compound, symmetry, case, functional, remark, largest spin moment on one atom [μB]
monoclinic Ba1 Co1 O8 Te2, "C2/m, #12", "(100) facet, d_slab = 8.5 Å", DFT-PBEsol, -, 1.788
WCoGe, P31m, "As substituting for Ge (9-fold site), 1 in 9", DFT-HSE06, -, 1.618
tetragonal Bi2 Cl1 Gd1 O4, "P4/mmm, #123", -3% biaxial strain in the (001) plane, TM, -, 6.742
orthorhombic Nb2 S8 V1 W1, "Pmm2, #25", "neutral Nb vacancy defect (site 2 of 2), 24 atoms per supercell", HLE17, -, 1.443
orthorhombic Nb1 O4 V1, "Pmma, #51", -, HISS, -, 1.318
rhombohedral Mn3 Se6 V1, "R3, #146", -, HSE03, not the ground state, 4.037
tetragonal Ag1 Cu1 Mn1 S4 Si1, "I-4, #82", -, WC, -, 4.140
tetragonal As2 Ba2 Mn3 O2, "I4/mmm, #139", "(100) facet, d_slab = 3.9 Å", HSE03, not the ground state, 4.465
trigonal Mn1 Ni1 Se2, "P-3m1, #164", "(10-10) facet, d_slab = 12.6 Å", DFT-HSE06, doubtful, 4.434
BaMnPtO6, P312, "(11-20) surface, 5.1 Å film", TASK, -, 2.076
monoclinic Mn4 O8 Sn1, "C2/m, #12", -, DFT (LDA), not the ground state, 3.894
monoclinic La2 Mo1 O6, "P2_1/c, #14", "neutral Mo-on-La antisite defect, 36 atoms per supercell", DFT-r2SCAN, doubtful: two programs disagree under PBEsol, 1.689
Nb6Mn3O11, P-3m1, -, r2SCAN+rVV10, not the ground state, 4.350
Cs2KMoF6, Fm-3m, -, DFT-PBEsol, -, 1.891
orthorhombic Bi1 Cl1 Mn1 S2, "Pnma, #62", "(010) facet, d_slab = 7.7 Å", DFT-HSE06, not the ground state, 4.525
Li2CoSnS4, Pc, -, r2SCAN+rVV10, -, 2.462